According to ωB97M-V//ωB97X-D3(BJ), the Br⁻ + Mo(CO)3 dissociation channel of isolated MoBr(CO)3⁻ (remark: not checked against measurements) has a dissociation energy at 0 K of 3.15 eV.
According to ωB97M-V//ωB97X-D3(BJ), anion bond dissociation (LaCl⁻ → Cl + La⁻, gas phase) (remark: not checked against measurements; an atom's spin-orbit lowering may be too small) has a dissociation energy at 0 K of 5.79 eV.
According to ωB97M-V//ωB97X-D3(BJ), the gas-phase dissociation IrCp(py)⁺ (rearranged) → IrCp⁺ + pyridine (py: pyridine) (remark: not checked against measurements) has a dissociation energy at 0 K of 3.22 eV.
According to ωB97M-V//ωB97X-D3(BJ), the F⁻ + ZrH2F dissociation channel of isolated ZrH2F2⁻ (remark: not checked against measurements) has a dissociation energy at 0 K of 4.37 eV.
According to ωB97M-V//ωB97X-D3(BJ), the gas-phase dissociation GeMe(OMe)⁺ → GeMe⁺ + OCH3 (remark: not checked against measurements) has a dissociation energy at 0 K of 2.46 eV.
At the ωB97M-V//ωB97X-D3(BJ) level, the gas-phase release of a singly charged chlorine cation from ZnClI⁺ to form ZnI (remark: not checked against measurements) shows a dissociation energy at 0 K of 7.41 eV.
At the ωB97M-V//ωB97X-D3(BJ) level, the gas-phase dissociation SnMeI3⁻ → SnMeI2 + I⁻ (remark: not checked against measurements) shows a dissociation energy at 0 K of 1.71 eV.
According to ωB97M-V//ωB97X-D3(BJ), the gas-phase dissociation RuMeCl3⁻ → RuCl3 + CH3⁻ (remark: not checked against measurements; a ground state's spin is unsure) has a dissociation energy at 0 K of 5.38 eV.
According to ωB97M-V//ωB97X-D3(BJ), SiCl(NH2)3⁻(g, loosely bound complex) → Si(NH2)3⁻(g) + Cl(g) (remark: not checked against measurements; the ion is at best metastable) has a dissociation energy at 0 K of 3.45 eV.
According to ωB97M-V//ωB97X-D3(BJ), the gas-phase dissociation IrOCl3⁺ → IrOCl2 + Cl⁺ (remark: not checked against measurements) has a dissociation energy at 0 K of 4.87 eV.
According to ωB97M-V//ωB97X-D3(BJ), the Cl⁻ + SiCl3SiClSiCl3 dissociation channel of isolated Si3Cl8⁻ (parent molecule: octachlorotrisilane) (remark: not checked against measurements) has a dissociation energy at 0 K of 2.53 eV.
According to ωB97M-V//ωB97X-D3(BJ), the gas-phase reaction HfCl3(OCH2CF3)⁻ → HfCl2(OCH2CF3)⁻ + Cl (remark: not checked against measurements) has a dissociation energy at 0 K of 5.02 eV.
At the ωB97M-V//ωB97X-D3(BJ) level, the Br⁻ + BBr2 dissociation channel of isolated BBr3⁻ (remark: not checked against measurements) shows a dissociation energy at 0 K of 1.81 eV.
At the ωB97M-V//ωB97X-D3(BJ) level, the gas-phase dissociation Mo(NtBu)2H2⁺ → Mo(NtBu)H2 + NtBu⁺ (rearranged) (remark: not checked against measurements; the double hybrid and the other functionals disagree) shows a dissociation energy at 0 K of 2.65 eV.
According to ωB97M-V//ωB97X-D3(BJ), the dissociation of gas-phase SiF2ClBr⁺ into SiFClBr⁺ and F (remark: not checked against measurements) has a dissociation energy at 0 K of 3.38 eV.
According to ωB97M-V//ωB97X-D3(BJ), the gas-phase dissociation Co(SiCl3)(CO)4⁺ → Co(SiCl3)(CO)3 + CO⁺ (remark: not checked against measurements; the double hybrid and the other functionals disagree) has a dissociation energy at 0 K of 7.69 eV.